PBEsol run on alpha-quartz germanium(IV) oxide, Zr at an interstitial site, in the most stable geometry along its diffusion pathway (remark: not checked against measurements) finished: trace of the relaxation volume tensor for q = +2, E_F at the VBM = 23.5 Å^3, relaxation volume ΔV_rel of the +2 charge state, Fermi energy at the conduction band edge = 33.5 Å^3
r2SCAN on HSE06 geometries run on 4H-carborundum, S–vacancy complex (S_C–V_C), 4H polytype, charge +1, spin 1/2, on the hexagonal site of C and the quasi-cubic site of C, about Cs symmetry, nucleus: S with 4 Si at 2.15 to 2.44 Å, part of the defect, 3.48 Å from the atom with the most spin finished: C_Q(³³S) = 7.66 MHz, Voronoi spin population of the atom = -0.002 electrons
TASK run on interstitial O near the a-HfO₂/a-InGaZn₄O₇ interface, depth of 0.5 Å in amorphous InGaZn₄O₇ from interface 1, 2 O neighbor(s) in charge state +2, 2 Hf and 1 Zn neighbor(s) in charge state -2 (remark: one site in one model; a metastable level in HSE06; the glass itself may hold the carrier; includes a wider rearrangement of the stack; the defect moves or rebonds away from this site; the same calculation in HSE06 missed its lab check) finished: thermodynamic charge-state transition energy (-1/-2) measured from the valence band top of amorphous InGaZn₄O₇ = 0.87 eV
r2SCAN+rVV10//rev-vdW-DF2 run on CH₂C(CH₂)NH₂* on NiSi(010) (Ni/Si termination, cell with b < a < c) (remark: the same calculation in rev-vdW-DF2 missed its lab check) finished: formation energy referenced to gas-phase CH₄, NH₃ and H₂ = 1.60 eV
r²SCAN run on amorphous oxide of Ga and Zn in the atomic ratio 2:1, O atom (bonded to 2 Ga and 1 Zn; 3.06 Å from the defect) at interstitial H (charge -1; as a hydroxyl; nearest metals Ga at 2.5 Å, Zn at 2.5 Å, Ga at 2.5 Å, Ga at 2.7 Å and Ga at 2.8 Å) (remark: not checked against measurements; a learned potential made the glass; metals trap two of the electrons; without the cell's charged background, about 0.2 eV higher per unit of positive charge; with the core hole its sign may differ) finished: initial-state oxygen 1s core-electron binding energy minus its mean value in the film without defects = 0.05 eV, initial-state O 1s core-level binding energy shift relative to the same atom in the defect-free structure = -0.22 eV
HSE06 run on V_Ga close to the coherent Al₀.₅Ga₀.₅N/GaN(0001) heterointerface, Al₀.₅Ga₀.₅N strained to GaN, 3.5 Å into the Al₀.₅Ga₀.₅N from interface 2, the N-face (000-1) of GaN against Al₀.₅Ga₀.₅N, site bonded to 4 N (remark: one site in one model; this method missed its lab check) finished: Franck–Condon (vertical) charge transition level, -1 → -2, above the GaN valence band edge = 2.27 eV, E_rel (q: -1 → -2, after the vertical transition) = 0.61 eV, Franck–Condon (vertical) charge transition level, -2 → -1, above the GaN valence band edge = 1.10 eV, E_rel (q: -2 → -1, after the vertical transition) = 0.56 eV, total mass-weighted displacement, -1/-2 = 1.5 amu^½ Å
r²SCAN run on magnesium- and tungsten-codoped wurtzite GaN, with 12.5% and 4.17% of cation sites occupied, respectively, σ = 0, single SQS configuration, Ga₄₀Mg₆W₂N₄₈ (remark: not checked against measurements) finished: static dielectric constant perpendicular to c at fixed strain = 10.44, static dielectric constant along c at fixed strain = 12.15
r2SCAN+rVV10 run on a-HfAl₂O₅, one triplet O2 molecule, at one cell's bottleneck, in a ring of 3 Al, 2 Hf and 5 O atoms, centred 1.55 Å from the nearest atom of the undisturbed glass, closest contact O to Al 2.09 Å, at the transition state (remark: a learned potential made the glass; bonds of the glass change; the search can miss sites where the gas takes an electron or reacts; for the intact gas, which may also react with the glass; the gas is partly an ion, which semilocal DFT favours; the barrier is only a lower bound for its path; a lower path may be missing) finished: highest harmonic frequency from the guest-only partial Hessian = 1260 cm^-1, harmonic vibrational frequency of the guest's 2nd highest mode with the glass atoms frozen = 390 cm^-1, 3rd highest harmonic frequency of the guest (host atoms fixed) = 330 cm^-1, rigid-host harmonic frequency ω of guest mode 4 (in descending order of frequency) = 300 cm^-1, rigid-host harmonic frequency ω of guest mode 5 (in descending order of frequency) = 250 cm^-1
LAK on r2SCAN geometries run on amorphous oxide of In and Ga in the atomic ratio 1:2, O atom (bonded to 1 In and 2 Ga at 1.85 to 2.21 Å), quenched sample no. 6, free of defects (remark: such values missed their lab check; a learned potential made the glass) finished: nuclear quadrupole coupling constant C_Q of ¹⁷O = 4.76 MHz
r2SCAN+rVV10 with HSE06 band edges run on stibnite diantimony trisulfide (space group Pnma), substitutional Ag impurity at the Sb site, Wyckoff 4c, CN = 6 (S), d_avg = 2.84 Å (remark: a lower state may be missing; a further charge may be stable) finished: highest stable defect charge state = 2 e
r2SCAN+rVV10//rev-vdW-DF2 run on solid Fe(C7H5Cl2)(C5H5) (C7H5Cl2 has SMILES ClC(Cl)=C[c-]1cccc1), molecular solid, space group: P21/c, formula units per primitive cell: 4 (remark: the same calculation in rev-vdW-DF2 missed its lab check on differences between like compounds; melting and decomposition are ignored) finished: log10 VP (Pa, 25 °C) = -1.9, log10 VP (Pa, 50 °C) = -0.4, log10 VP (Pa, 100 °C) = 1.8, log10 VP (Pa, 150 °C) = 3.6, temperature at which the vapour pressure of the solid reaches 1 Torr = 380 K
ωB97X-D3(BJ) run on transition state of the gas-phase reaction Ti(N(CH3)2)4 + Si(NH2)4 → Ti(N(CH3)2)3(NH2) + Si(NH2)3(N(CH3)2), singlet path, step 2 of 2; second reactant: a molecular model of an amino group; surface modeled: silicon nitride finished: interatomic distance R(Ti-N) for the bond cleaved during the reaction = 2.42 Å, MBO of the Ti–N bond that breaks in the reaction = 0.28, interatomic distance R(Si-N) for the bond cleaved during the reaction = 2.64 Å, MBO of the Si–N bond that breaks in the reaction = 0.13, Ti–N distance (bond formed in the reaction) = 2.00 Å, MBO of the Ti–N bond that forms in the reaction = 0.93
HSE06 ΔSCF run on a-Al₂O₃/β-Ga₂O₃(-201), Ga atom (bonded to 3 O at 1.88 to 2.08 Å and 1 Ga at 2.61 Å; 1.5 Å from the defect's centre; 0.7 Å into the β-Ga2O3 from the interface) at an O vacancy (charge 0; 0.8 Å into the β-Ga2O3 from the interface) in a stack (remark: atoms' shifts narrowly missed their lab check; one small model of the interface; the glass has partly ordered) finished: shift in Ga 2p binding energy relative to the average Ga 2p line in pristine β-Ga₂O₃ = -0.64 eV
r2SCAN+rVV10 run on alpha-cristobalite SiO₂ (101) surface carrying 4.9 × 10¹⁴ single silanols/cm², band of the skeletal bend at Zr bonded to three N and two O (mixed with the torsion of CH3 bonded to N; skeletal bend at N bonded to two C and Zr; one mode per cell) at the reacting site after the step Hf-O-H* + Zr(NMe2)4 → Hf-O-Zr(NMe2)3* + HNMe2 (earlier: HfCl4 binds at O-H and loses Cl as HCl, then H2O replaces the grafted group's Cl with OH, releasing HCl (three times)), supercell cross-section 1.6 nm² (remark: the product may have lower forms; less sure, as it couples to atoms that were held) finished: contribution of the assigned motion to the band = 27 %
r²SCAN run on HfZrO4 (space group Pc), W on Hf's site next to interstitial O, polar orthorhombic phase, Hf and Zr in alternate (001) planes, charge +2, at a 3-fold site of O, C1 symmetry, local vibrational mode: the only one, mainly a stretch of O-O (remark: its lab check passed, but had no case like this) finished: harmonic wavenumber = 960 cm^-1, harmonic vibrational frequency with ¹⁸O substituted for ¹⁶O at the defect O atom = 939 cm^-1, ω_harm (¹⁶O → ¹⁸O at an O 1.44 Å from the defect O) = 930 cm^-1
r2SCAN with half a core hole run on InGaZnO₄ (amorphous, quench rate = 3 K/ps), O atom (neighbours Ga at 1.84 Å (which has 4 O), In at 2.16 Å (4 O), In at 2.19 Å (6 O), In at 2.44 Å (6 O); 2.66 Å from the defect) at an O vacancy (charge +2; the missing O was bonded to 2 In, 1 Ga and 1 Zn; nearest metals Zn at 2.3 Å, Ga at 2.3 Å, In at 2.4 Å, In at 2.4 Å and Zn at 3.7 Å), broadening of 1 eV, energy axis shifted so the ZnO peak matches experiment (remark: not checked against measurements; a learned potential made the glass) finished: X-ray absorption cross-section σ at O K-edge peak 1 of 3 = 1.14 Mb, σ_peak (O K-edge, 2nd of 3 peaks) = 0.93 Mb, oxygen K-edge X-ray absorption cross section at peak 3 of 3 = 0.50 Mb
transition-state theory with Eckart tunneling on r2SCAN-D4//ωB97X-D3(BJ) run on vapor-phase ligand metathesis of BBr₃ with AlI₃ giving BBr₂I and AlBrI₂ (remark: not checked against measurements; overstated, as the saddle lies below the reactants) finished: log₁₀ of the second-order rate constant (cm³ molecule⁻¹ s⁻¹) in the infinite-pressure limit at 100 °C = -14.1, log₁₀ of the second-order rate constant (cm³ molecule⁻¹ s⁻¹) in the infinite-pressure limit at 200 °C = -14.5, log₁₀ of the second-order rate constant (cm³ molecule⁻¹ s⁻¹) in the infinite-pressure limit at 300 °C = -14.7, log₁₀ of the second-order rate constant (cm³ molecule⁻¹ s⁻¹) in the infinite-pressure limit at 400 °C = -14.8
rev-vdW-DF2 run on the reaction Rh(Me-amd)(CO)2* → Rh(Me-amd)(CO)* + CO* on Rh(111) precovered with 10.2 Si per nm², 1.57 nm² cell, Me-amd: N,N'-dimethylacetamidinate (remark: this method missed its lab check on clean surfaces' barriers; the barrier may be too high, as the path starts above the reactants' lowest state; it binds differently on the clean surface) finished: transition-state destabilisation relative to the clean surface, both energies referenced to the gas (positive = less stable) = 0.85 eV
PBE0-D3(BJ)//ωB97X-D3(BJ) run on gas-phase dissociative electron capture by AlCl₂(hmds) giving AlCl₂⁻ and a neutral hmds radical, hmds: bis(trimethylsilyl)amido (remark: not checked against measurements) finished: thermochemical threshold at 0 K = 2.47 eV
HSE06 on r2SCAN geometries run on amorphous oxide of In and Ga in the atomic ratio 3:1, O atom (bonded to 3 In; 2.61 Å from the defect) at an O vacancy holding one H (charge -1; as H on metal; the missing O was bonded to 2 In and 2 Ga; nearest metals Ga at 1.8 Å, In at 2.3 Å, In at 2.6 Å, Ga at 3.4 Å and Ga at 3.5 Å) (remark: such values missed their lab check; a learned potential made the glass; the structure isn't a minimum in HSE06; it may ionize in a larger cell; metals trap two of the electrons, and in HSE06 such forms are almost never as stable as charge +1; includes a lasting rearrangement of the glass) finished: nuclear quadrupole coupling constant C_Q of ¹⁷O = 4.87 MHz
LAK on r2SCAN geometries run on amorphous oxide of In and Ga in the atomic ratio 1:1, O atom (bonded to 1 In and 2 Ga; 2.83 Å from the defect) at an O vacancy (charge +2; the missing O was bonded to 1 In and 2 Ga; nearest metals In at 2.4 Å, Ga at 2.9 Å, In at 3.3 Å, Ga at 3.4 Å and Ga at 3.5 Å) (remark: such values missed their lab check; a learned potential made the glass; includes a lasting rearrangement of the glass) finished: nuclear quadrupole coupling constant C_Q of ¹⁷O = 5.84 MHz
HSE06 on r2SCAN geometries run on amorphous oxide with a metal composition of In:Ga:Zn = 1:3:6, Zn atom (bonded to 4 O; 2.42 Å from the defect) at interstitial H (charge -1; as a hydroxyl; nearest metals Zn at 2.4 Å, Ga at 2.4 Å, Ga at 2.6 Å, Ga at 2.8 Å and Zn at 3.1 Å) (remark: such values missed their lab check; a learned potential made the glass; metals trap two of the electrons, and in HSE06 such forms are almost never as stable as charge +1; the sign means little, as η is near 1) finished: ⁶⁷Zn NMR quadrupolar coupling parameter C_Q = -20.2 MHz
HSE06 run on rutile titanium(IV) oxide (space group P4₂/mnm), O monovacancy, total magnetic moment 0 μB for q = +2 and 1 μB for q = +1 (remark: depends on the cell's size) finished: offset ΔQ of the potential energy curve minima for charge states +2 and +1 = 1.84 amu^½ Å, peak atomic displacement for the +2/+1 charge-state pair = 0.13 Å
r²SCAN run on amorphous oxide with a metal composition of In:Ga:Zn = 4:1:1, In atom (with a share of the trapped electrons; neighbours O at 2.08, 2.15 and 2.16 Å; nearest metal Zn at 2.74 Å; 1.78 Å from the defect) at an O vacancy with one H 4.2 Å away (charge -1; as H on metal; the missing O was bonded to 1 In and 2 Ga; the metals nearest to the vacant site are Zn at 1.7 Å, In at 1.8 Å, In at 2.3 Å, In at 2.4 Å and Ga at 3.5 Å) (remark: not checked against measurements; a learned potential made the glass; metals trap two of the electrons, and in HSE06 such forms are almost never as stable as charge +1; without the cell's charged background, about 0.2 eV higher per unit of positive charge; with the core hole its sign may differ) finished: initial-state indium 1s core-electron binding energy minus its mean value in the film without defects = 0.66 eV, initial-state In 1s core-level binding energy shift relative to the same atom in the defect-free structure = 0.27 eV
PBEsol ΔSCF on r2SCAN+rVV10 geometries run on bare MgO(100), C atom (in a molecule with no bond to the surface; bonded to 2 H and 2 C; one of 2 alike) of intact adsorbed Ru(EtCp)2, coverage 0.71 per nm² (remark: its lab check passed, but had no case like this) finished: C 1s binding energy (referenced to the vacuum level of the adsorbate-free surface, calibrated to one measured line) = 289.86 eV
HSE06-D3(BJ)//r2SCAN+rVV10 run on a-Si₂N₂O (1.7 NH₂ nm⁻², 3.4 OH nm⁻², 3.4 NH nm⁻²), etch step (*NH)2(*O)Si(OH) + HF(g) + NH3(g) → (*NH)2(*O)SiF + H2O(g) + NH3(g) (HF replacing OH, with NH3 as the proton's relay), 1.18 nm² slab cell, reaction at the Si with starting bonds of 1.62 and 1.66 Å to O and 1.70 and 1.73 Å to N, of which the 1.62 Å one is cleaved (remark: r2SCAN+rVV10 missed its lab check on barriers; a higher saddle may lie on the way; its edge-sharing tetrahedra may be unusually reactive; one patch of a glass that a learned potential made; one site of one small amorphous model; the saddle covers only a later part of the step; the surface is metastable, as it has a lower form) finished: relative TS energy (separated reactants = 0) = -0.23 eV
r2SCAN+rVV10//rev-vdW-DF2 run on solid Pb(C15H27Si)2 (C15H27Si has SMILES Cc1c(C)c([Si](C)(C)C(C)(C)C)[c-](C)c1C), molecular solid, space group P21/c, 2 f.u. per primitive cell, ordered approximation to the disordered crystal (remark: the same calculation in rev-vdW-DF2 missed its lab check on differences between like compounds) finished: E_sub (no ZPE or thermal corrections) = 168.2 kJ/mol, Δ_subH at 298 K (approximated by static Δ_subE − 2RT) = 163.2 kJ/mol
r2SCAN ΔSCF run on beta-gallium sesquioxide, In–H complex (In_Ga–Hᵢ), charge +1, on the Ga site with 6 O at 1.94 to 2.07 Å, atom: O with 1 H at 1.00 Å, 2 Ga at 1.93 to 2.12 Å and 1 In at 2.26 Å, 1.0 Å from the defect (remark: such values missed their lab check) finished: O 1s core-level shift relative to the same site in the perfect crystal = 2.39 eV, O 1s XPS chemical shift vs. the mean of all oxygen sites in the defect-free crystal = 2.17 eV, initial-state component of the oxygen 1s XPS chemical shift, referenced to the same crystallographic site in the defect-free host = 2.02 eV, screening contribution to the O 1s binding-energy shift with respect to the corresponding site in the pristine crystal = 0.37 eV
B3LYP-D4/C-PCM run on transition state in the aqueous cleavage of the Ge-H bond of GeH3-H by water (helped by NH3), 3 further explicit waters, etchant at 1 mol/L, direct path with no adduct; at this point: Ge-O forms, Ge-H breaks and H transfer finished: length of the Ge–H bond to the leaving group = 1.950 Å, absolute value of the imaginary frequency = 1155 cm^-1, d(Ge–O) of the forming bond = 1.975 Å, angle between the forming bond and the leaving-group bond = 178 deg
r2SCAN ΔSCF run on amorphous oxide with a metal composition of In:Ga:Zn = 3:1:1, O atom (neighbours Zn at 1.95 Å (which has 4 O), In at 2.11 Å (5 O), In at 2.15 Å (5 O); 2.57 Å from the defect) at interstitial H (charge -1; as H on metal; nearest metals In at 1.8 Å, In at 2.3 Å, In at 2.7 Å, In at 3.0 Å and Ga at 3.2 Å) (remark: not checked against measurements; a learned potential made the glass; usually not the lowest form at this charge; without the cell's charged background, about 0.2 eV higher per unit of positive charge) finished: O 1s core-level binding energy shift relative to the O average in the defect-free film = -0.68 eV
harmonic transition-state theory on RPBE//rev-vdW-DF2 run on decomposition of SiCl₄* into SiCl₃* and Cl* over Si-terminated C54 TiSi₂(111) with CH₃ preadsorbed at 8.8 × 10¹⁴ cm⁻², cell cross-section 1.36 nm^2 (remark: the surface itself rearranges; may include a further rebuilding of the surface; the barrier may be too low, as DFT didn't follow the whole path; may be too fast, as any rise to the separated fragments isn't counted) finished: log10 γ (reaction probability per gas-phase collision with the surface, no blocking by the layer, 300 °C) = -23.5
HSE06 run on hafnon (hafnium(IV) silicate), B–F complex (B_Si–F_O), lowest formation energy configuration for each q (remark: the pair may not be bound; not checked against measurements) finished: trace of the relaxation volume tensor for q = -2, E_F at the VBM = 0.7 Å^3, relaxation volume ΔV_rel of the -2 charge state, Fermi energy at the conduction band edge = -7.1 Å^3, biaxial strain coefficient of the formation energy ((001) plane, tensile strain positive) in charge state -2, Fermi energy at the valence-band maximum = 55 meV/%, lowest slope of formation energy vs. tensile strain among defect orientations, uniaxial stress along [100], charge -2, Fermi level at the valence band maximum = 6 meV/%, upper limit over orientations of the formation energy vs. tensile strain slope, uniaxial stress along [100], charge -2, Fermi energy at the valence band edge = 47 meV/%